First-principles data

Experiment gives Co (Fm-3m) a mean surface energy of 2.282 J/m² (high temperature, near melting point).
Task: estimate the LDA on rescaled PBEsol geometries result for the (111) surface plane of cobalt in Fm-3m (without surface reconstruction) (remark: not checked against measurements).
Answer: specific surface energy 2.68 J/m^2

Task: estimate the RPBE result for a normal Si-O bond in the near-interface region of the HfO₂/Si(001) stack (0.4 Å into the Si from interface 1, the upper (001) face of Si against HfO2, total charge 0, reaction: Si-O + H2 → Si-H + H-O) (remark: one path at one site in one model; not checked against measurements).
Answer: initial-state energy relative to the isolated neutral site and gas-phase H₂ 0.75 eV, transition-state energy relative to the isolated neutral site and gas-phase H₂ 2.81 eV and ΔEFS vs. neutral site + H₂(g) 2.73 eV

Task: estimate the GGA-PBEsol result for vacancy-compensated N-doped ZrO₂ in the antipolar Pbca phase (anion sites 3.12% N, O sites 1.56% vacant) (lattice-matched to the (001) plane of the polar phase at 0% biaxial strain, in its own lowest-energy orientation, Zr₃₂O₆₁N₂ supercell) (remark: not checked against measurements).
Answer: theoretical energy band gap (counting any defect levels) 3.20 eV

Task: estimate the rev-vdW-DF2 result for the band of the bend of OH bonded to Si (the higher in wavenumber of 2 such; one mode per cell) at the reacting site before the step Al-O-H* + Hf(NMe2)4 → Al-O-Hf(NMe2)3* + HNMe2 (earlier: AlMe3 monomer binds at O-H and loses Me as CH4, then H2O replaces the grafted group's Me with OH, releasing CH4 (twice)) on α-cristobalite SiO2(101) with 4.9 single silanols per nm² (1.6 nm² cell) (remark: such values missed their lab check in r2SCAN+rVV10).
Answer: band position (harmonic approximation) 1074 cm-1

Task: estimate the r²SCAN+rVV10 result for the band of the antisymmetric deformation of CH3 bonded to C (mixed with the antisymmetric deformation of CH3 bonded to N; 3 modes per cell) at the reacting site before the step N-Hf(NH2)(NEtMe)2* + NH3 → N-Hf(NH2)2(NEtMe)* + HNEtMe (earlier: Hf(NEtMe)4 binds at N-H and loses NEtMe as HNEtMe, then NH3 replaces the grafted group's NEtMe with NH2, releasing HNEtMe) on β-Si3N4(0001) with 6.0 NH2 and 6.0 NH per nm² (1.5 nm² cell).
Answer: contribution of the assigned motion to the band 68 %

Task: estimate the RPBE result for Si diffusion along the Σ3 (112)[1-10] symmetric tilt grain boundary in fcc Ir (remark: the same calculation in r2SCAN missed its lab check).
Answer: segregation energy relative to the most stable site in bulk Ir (negative = favourable) -0.48 eV

Q: What does PBE0-D3(BJ)/SMD//B3LYP-D4 give for the aqueous oxidation of the Si-Ge bond of Si(GeH3)(OH)2-GeH3 (a cluster model of SiGe) by HO2⁻ (1 further explicit water, etchant at 1 mol/L, multistep oxidation) (remark: this method missed its lab check; with so few waters the separated reactants lie too high, so the etchant seems too reactive)?
A: The ΔG of the reactant complex vs. separated reactants (25 °C) is -16.0 kJ/mol, the activation free energy from the separated reactants to the first transition state (Si–O bond formation) at 25 °C is 19.2 kJ/mol, the free energy ΔG of the reaction intermediate referenced to infinitely separated reactants (adduct, 25 °C) is -16.1 kJ/mol, the free energy of the second transition state (formation of the Ge-O bond, cleavage of the Si-Ge and O-O bonds and hydrogen transfer) with respect to the isolated reactants at 25 °C is -5.8 kJ/mol and the ΔG of the product complex vs. separated reactants (25 °C) is -468.8 kJ/mol.

Task: estimate the r²SCAN result for a Ga atom (bonded to 5 O; 3.88 Å from the defect) at an O vacancy holding one H (charge +1; as H on metal; the missing O was bonded to 1 In, 1 Ga and 2 Zn; nearest metals Zn at 1.9 Å, Zn at 2.0 Å, Ga at 2.1 Å, In at 2.4 Å and In at 3.3 Å) in amorphous mixed oxide of indium, gallium and zinc in the atomic proportions 2:3:1 (remark: not checked against measurements; a learned potential made the glass; without the cell's charged background, about 0.2 eV higher per unit of positive charge; with the core hole its sign may differ).
Answer: Ga 1s binding energy shift without final-state effects, relative to the Ga average in the defect-free film 0.26 eV and initial-state Ga 1s core-level binding energy shift relative to the same atom in the defect-free structure 0.06 eV